Calculated properties

When the decomposition of surface-bound Pt(CH2CHCH2)2 to surface-bound Pt(CH2CHCH2)(CH2CHCH) and H on Si-terminated PtSi(011) (b < a < c) bearing an I precoverage of 5.7 per nm² (1.58 nm² surface supercell) is calculated with r2SCAN+rVV10//rev-vdW-DF2 (remark: the same calculation in rev-vdW-DF2 missed its lab check on clean surfaces' barriers; the surface itself rearranges; the layer rearranges into a higher form than its reference, and a lower one may exist; an adsorbed state may be short-lived; only an estimate, as no saddle converged), the barrier height from the adsorbed reactant to the transition state is 1.05 eV.
We ran HSE06 on the point defect Mo_Si in 4H-silicon carbide (P6_3mc, No. 186) (4H polytype, charge 0, spin 1, on the quasi-cubic site of Si, about C3v symmetry, nucleus: Si with 4 C at 1.86 to 1.89 Å, 3.12 Å from the atom with the most spin, mean of 9 alike) (remark: the isotropic part lacks core polarization) and found that its weakest principal silicon-29 hyperfine coupling is -22.0 MHz, its intermediate-magnitude principal value of the ²⁹Si hyperfine tensor is -22.1 MHz and its ²⁹Si principal hyperfine coupling constant of largest magnitude is -26.5 MHz.
We ran r²SCAN on an O atom (neighbours Ga at 1.83 Å (which has 4 O), Zn at 2.03 Å (4 O), Zn at 2.03 Å (4 O), Zn at 2.11 Å (5 O)) in amorphous Ga-Zn-O with Ga:Zn = 1:2 (quenched structure 3, no defects) (remark: not checked against measurements; a learned potential made the glass) and found that its O 1s XPS binding energy shift (initial-state approximation) referenced to the mean of all O sites in the defect-free film is 0.36 eV.
We ran r2SCAN+rVV10 on a bilayer of GaSe-type Ga2SSe (S-Ga-Ga-Se from the bottom) on SnS2 in AbC AccA stacking (bottom-up stacking notation, uppercase anions, strained into a commensurate 1×1 cell) (remark: not checked against measurements) and found that its vdW gap d_vdW (atomic plane to atomic plane) is 3.129 angstrom, its electrostatic potential offset between vacuum plateaus (top minus bottom) is 253.1 mV, its interlayer shear mode frequency in the rigid-layer approximation is 16.4 cm⁻¹, its layer-breathing mode (LBM) frequency for rigid layers is 30.1 cm⁻¹ and its interlayer electron transfer (bottom to top) is -1.62 ×10¹² cm⁻².
When the (In_Hf + Nb_Hf) complex in monoclinic hafnia (N↑ − N↓ equivalent to 1 μB at q = -1 and 2 μB at q = -2, higher-lying local minimum at q = -1) is calculated with HISS (remark: the pair isn't bound at some charges; such values missed their lab check), the classical (Franck-Condon) emission energy for radiative electron capture at charge -1 is 0.29 eV and the vertical optical transition energy for electron ionization at q = -2 is 2.28 eV.
We ran r2SCAN-D4/SMD//B3LYP-D4 on aqueous-phase scission of the tin–oxygen bond in Sn(OH)3-OSn(OH)3 (a molecular model for SnO2) by the OH⁻ ion (with 6 extra water molecules treated explicitly, 1 mol L⁻¹ etchant, via hydrolysis) (remark: this method missed its lab check; includes the metal's uptake of water; the metal may hold too few waters; forms with a further bridge, which can be much lower, were left out) and found that its Gibbs free energy of the product complex relative to the separated reactants at 25 °C is -159.6 kJ/mol.
When the point defect Ir_Al in AlSb (aluminum antimonide) is calculated with HSE06 (remark: spin-orbit coupling matters here, and is left out; less sure for a partly filled d or f shell), the (+/0) donor level above the valence band is 0.46 eV, the (+/0) donor level below the conduction band is 1.30 eV, the (0/−) acceptor level above the valence band is 0.92 eV, the (0/−) acceptor level below the conduction band is 0.83 eV, the (−/2−) double acceptor level above the valence band is 1.34 eV and the (−/2−) double acceptor level below the conduction band is 0.41 eV.
We ran HSE06 (partly with r2SCAN force constants) + T-matrix and Boltzmann transport on the point defect W_Ge in rutile germania (P4_2/mnm, No. 136) (charge state +2, free-carrier scattering neglected, directionally averaged) (remark: the same calculation in r2SCAN missed its lab check on dopants that give free carriers; the defect's scattering is probably a little low) and found that its number density of defects degrading the 300 K lattice thermal conductivity by 10% is 1.7e+19 per cm³ and its number density of defects degrading the 300 K lattice thermal conductivity by 50% is 2.7e+20 per cm³.
When the gas-phase dissociative ionization e⁻ + GeH(OMe)3 → GeH(OMe)2⁺ + OCH3 + 2 e⁻ is calculated with CCSD(T)//ωB97X-D3(BJ) (remark: not checked against measurements), the thermodynamic energy threshold E_thr at 0 K is 11.02 eV.
When the (N_O + S_O) complex in β-gallium(III) oxide (C2/m, No. 12) (charge +3, on the O site with 3 Ga at 1.84 to 1.94 Å, atom: N with 1 S at 1.62 Å and 3 Ga at 1.95 to 2.26 Å, part of the defect) is calculated with r2SCAN ΔSCF (remark: such values missed their lab check), the N 1s XPS chemical shift vs. N on the O site (q = -1) is 3.48 eV, the N 1s initial-state CLS vs. N_O (q = -1) is 3.43 eV and the N 1s XPS shift due to final-state effects (referenced to nitrogen substituting for oxygen in the -1 charge state) is 0.05 eV.
When a single chromium atom on the (110) face of copper is calculated with transition-state theory on r2SCAN+rVV10 (remark: this method missed its lab check on barriers; the prefactor is assumed, and may be tenfold off), the surface exchange rate per path for the adatom at 25 °C is 7.9e+06 s⁻¹, the surface exchange rate per path for the adatom at 100 °C is 9.7e+07 s⁻¹, the surface exchange rate per path for the adatom at 250 °C is 1.7e+09 s⁻¹ and the surface exchange rate per path for the adatom at 400 °C is 8.2e+09 s⁻¹.
We ran HSE06 ΔSCF on r2SCAN geometries on an O atom (of a hydroxyl; neighbours In at 2.24 Å (which has 5 O), In at 2.25 Å (6 O), In at 2.26 Å (5 O); H at 1.023 Å; 1.02 Å from the defect) at an O vacancy holding two H (charge +2; as one H on metal and a hydroxyl; the missing O was bonded to 2 In and 2 Zn; nearest metals In at 1.9 Å, Zn at 2.1 Å, Zn at 2.2 Å, In at 2.6 Å and Zn at 3.7 Å) in amorphous In-Ga-Zn oxide (In:Ga:Zn = 5:1:3) (remark: a learned potential made the glass; without the cell's charged background, about 0.2 eV higher per unit of positive charge) and found that its ΔBE(O 1s) relative to the O mean in the defect-free film is 1.12 eV.
We ran LDA on polar orthorhombic (Pca21) Hf0.75Zr0.25O2 with Mg on 3.12% of the cation sites and compensating vacancies on 1.56% of the O sites (stress-free, one quasi-random Hf23Zr8MgO63 cell, uniform polarization reversal with oxygen crossing the cation planes, through Pbcm) (remark: the same calculation in r2SCAN+rVV10 missed its lab check; real films switch at far lower fields) and found that its intrinsic coercive field from the maximum slope of the switching path, forward is 17.0 MV/cm and its intrinsic coercive field from the maximum slope of the switching path, backward is 17.3 MV/cm.
When the band of the In-O stretch of O bonded to In and Mo (one mode per cell) at the reacting site after the step MoO2Cl2 → MoO2Cl* + Cl* on pristine InP(110) (1.5 nm² supercell) is calculated with PBEsol (remark: not checked against measurements; the product may have lower forms; rough, from few k-points), the in-plane infrared intensity I_x + I_y per cell is 24 km/mol.
We ran r²SCAN on Pbca HfO2 with 3.12% Ca cation-site substitution, 1.56% compensating O-site vacancies and 3.12% uncompensated O-site vacancies (zero stress, one Hf31CaO61 special quasirandom structure (SQS)) (remark: not checked against measurements) and found that its calculated band gap (counting any defect levels) is 1.91 eV.
When gaseous RhH(O)(CO)3 is calculated with ωB97X-D3(BJ) (remark: a species has a lower, rearranged form), the total dipole moment is 3.86 D.
We ran RPBE on r2SCAN geometries on the point defect Zn_Ni in Ni3Si (trinickel silicide) (Pm-3m, No. 221) (rich limits from the elemental reference phases or the onset of spontaneous vacancy formation, neglecting secondary compound phases) (remark: not checked against measurements) and found that its Zn impurity formation energy in the Ni-rich limit, referenced to bulk Zn is 0.40 eV and its Zn impurity formation energy in the Si-rich limit, referenced to bulk Zn is -0.17 eV.
When an O atom (bonded to 3 In and 1 Zn; 3.93 Å from the defect) at an O vacancy with one H 2.3 Å away (charge -1; as H on metal; the missing O was bonded to 1 In and 2 Zn; the metals nearest to the vacant site are Zn at 1.5 Å, Zn at 1.6 Å, In at 1.8 Å, In at 3.0 Å and In at 3.7 Å) in amorphous In-Zn-O with In:Zn = 5:1 is calculated with HSE06 on r2SCAN geometries (remark: such values missed their lab check; a learned potential made the glass; it may ionize in a larger cell; metals trap two of the electrons, and in HSE06 such forms are almost never as stable as charge +1), the NQCC C_Q for ¹⁷O is 3.56 MHz.
We ran r2SCAN on HSE06 geometries on the (Ge_Zr + Hf_Zr) complex in monoclinic zirconium dioxide (charge -1, spin 1/2, about C1 symmetry, nucleus: Zr with 7 O at 2.04 to 2.28 Å, 3.65 Å from the atom with the most spin) (remark: this charge is never the stable one; the isotropic part is numerically unsure by about 3 MHz; the isotropic part lacks core polarization; in a test radical the isotropic part was over 25% off the all-electron value) and found that its ⁹¹Zr isotropic hyperfine coupling constant is -6.50 MHz.
We ran HSE06 on r2SCAN geometries on an O atom (bonded to 1 In and 2 Ga; 2.62 Å from the defect) at interstitial H (charge +1; as a hydroxyl; nearest metals Ga at 2.4 Å, Ga at 2.5 Å, Ga at 2.5 Å, Ga at 2.6 Å and In at 3.2 Å) in amorphous In-Ga-O with In:Ga = 1:1 (remark: such values missed their lab check; a learned potential made the glass) and found that its NQCC C_Q for ¹⁷O is 5.00 MHz.
When decohesion between adjacent (100) planes in TiSi2 (titanium disilicide) (Cmcm, No. 63) (C49 structure, axes a < c < b, cut through an atomic plane whose atoms are split between the two faces, 1 Ti + 1 Si per cell outermost on one face and 1 Ti + 3 Si per cell on the other) is calculated with r²SCAN (remark: r2SCAN probably overstates the clean faces' magnetism; this cut was chosen for its relaxed work, and a flat one may break fewer bonds), the largest magnetic moment on any atom after rigid separation by 1.9 Å is 0.44 μB, the largest magnetic moment on any atom after rigid separation by 2.6 Å is 0.65 μB, the largest magnetic moment on any atom after rigid separation by 3.6 Å is 0.65 μB and the max. atomic magnetic moment (rigid cleavage, fully separated) is 0.64 μB.
When a Zn atom (bonded to 4 O at 1.94 to 2.05 Å) (the higher in coupling of 2 such) in amorphous indium gallium zinc oxide with an atomic ratio of In:Ga:Zn = 5:1:6 (quenched structure 6, no defects) is calculated with r²SCAN (remark: such values missed their lab check; a learned potential made the glass), the C_Q(⁶⁷Zn) is 20.6 MHz and the EFG tensor asymmetry is 0.12.
When the point defect Hf_Mg in MgO (magnesia) (q = +1, 1 unpaired spin, without phonon-carrier scattering) is calculated with PBEsol (partly with r2SCAN force constants) + T-matrix and Boltzmann transport (remark: the same calculation in r2SCAN missed its lab check on dopants that give free carriers; the defect's scattering is probably a little low; leaves out scattering by the defect's spin or reorientation; the force constants are rough; sensitive to a small gap between the defect's levels), the number density of defects degrading the 300 K lattice thermal conductivity by 10% is 9.6e+18 per cm³ and the number density of defects degrading the 300 K lattice thermal conductivity by 50% is 1.5e+20 per cm³.
We ran HSE06 on the point defect Ir_Zn in ZnO (zinc(II) oxide) (total magnetic moment 0 μB for q = +3 and 1 μB for q = +2) (remark: such values missed their lab check) and found that its emission FWHM at 0 K for electron capture in charge state +3 is 0.46 eV.
We ran a mean-field microkinetic model on r2SCAN+rVV10//rev-vdW-DF2 (worse than guessing on published processes) on thermal ALD of CuAl2 on Al/Cu-terminated θ-CuAl2(101) from [Cu(Me-amd)]2, then Al(CH3)3, then H2 (doses: 10 Pa for 2 s then 100 Pa for 10 s then 100 Pa for 10 s, with 5 s purges, Me-amd: N,N'-dimethylacetamidinate) (remark: this model missed its lab check; growth from the precursor alone may be false; the precursor already loosens a ligand as it lands; the model has no sink for the precursor's carbon, so any that stays limits growth; saturation is unsure, as dense layers rebuild the surface; the cycles deposit an excess of the co-reactant's metal, off the film's composition, with solid AlN favoured; the co-reactant alone keeps depositing its own metal) and found that its net GPC (Al, 400 °C) is 67 atoms/nm² and its net GPC (Cu, 400 °C) is 3.3 atoms/nm².
When the short-circuited CoSi2/o-HfO2/CoSi2 heterostructure (polar Pca2_1 phase, Co-terminated electrodes, all layers (001)-oriented) (8 cation planes thick, fluorite-type CoSi2 strained to fit the film, abrupt single-domain model, polarization counted from cubic fluorite, polarized from bottom to top, with one O moved from the film's outermost layer into the electrode at the bottom interface, one per 52 Å², neutral cell) is calculated with RPBE on r2SCAN+rVV10 geometries (remark: the same calculation in r2SCAN+rVV10 missed its lab check; the electrode is strained by up to 5.6%), the energy cost of moving the O atom from the film into the electrode is 3.10 eV.
We ran rev-vdW-DF2 on Co(acac)2 adsorbed on Co/Si-terminated CoSi(100) precovered with 1.9 acac per nm² (1.56 nm² cell, acac: acetylacetonate) and found that its net atoms-in-molecules (AIM) charge of the adsorbate is -0.03 e, its change in surface work function after adsorption is -0.05 eV and its maximum harmonic vibrational wavenumber of the adsorbate is 3108 cm⁻¹.
We ran r²SCAN on the (Mo_W + H_i) complex in 2H-tungsten diselenide (2H polytype, at the measured lattice, charge +1, atom: Se with 2 W at 2.52 Å and 1 Mo at 2.53 Å, 2.5 Å from the defect) and found that its QTAIM atomic charge of Se in the ground state is -0.51 e and its change in Se Bader charge relative to the perfect crystal is 0.03 e.
We ran r2SCAN+rVV10 on Sr-substituted polar orthorhombic HfO2 with Sr on 6.25% of cation sites and 3.12% of the O sites vacant to compensate it ((111) film, 0% epitaxial strain, one Hf30Sr2O62 SQS supercell) and found that its average polar anion displacement relative to the fluorite structure is 0.278 angstrom.
When the (P_Si + P_Si) complex in sinoite (disilicon dinitride oxide) (charge +1, spin 1/2, about C1 symmetry, nucleus: O with 1 P at 1.50 Å, 2.22 Å from the atom with the most spin) is calculated with r2SCAN on HSE06 geometries (remark: this charge is never the stable one), the electric quadrupole interaction constant eQV_zz/h of O-17 is -4.86 MHz and the spin density integrated over the atom's Voronoi cell is 0.170 electrons.
When CH3CH2CH on Si/Ti-terminated Ti5Si3(0001) is calculated with rev-vdW-DF2 (remark: the program warned about an electronic state), the shortest interfacial C–Ti bond, adsorbate C to surface Ti is 2.08 angstrom, the shortest interfacial H–Ti bond, adsorbate H to surface Ti is 1.97 angstrom, the longest intra-adsorbate C-H bond length is 1.14 angstrom and the max. C-C bond length (adsorbate) is 1.53 angstrom.
When an O atom (bonded to 3 In and 1 Ga; 3.71 Å from the defect) at an O vacancy holding one H (charge -1; as H on metal; the missing O was bonded to 2 In and 1 Ga; nearest metals In at 1.6 Å, Ga at 1.8 Å, In at 2.2 Å, In at 3.5 Å and In at 3.5 Å) in amorphous In-Ga-O with In:Ga = 2:1 is calculated with r²SCAN (remark: not checked against measurements; a learned potential made the glass; it may ionize in a larger cell; metals trap two of the electrons, and in HSE06 such forms are almost never as stable as charge +1; without the cell's charged background, about 0.2 eV higher per unit of positive charge; with the core hole its sign may differ), the O 1s XPS binding energy shift (initial-state approximation) referenced to the mean of all O sites in the defect-free film is 0.30 eV and the O 1s binding energy shift in the initial-state approximation, relative to the same atom without the defect is 0.13 eV.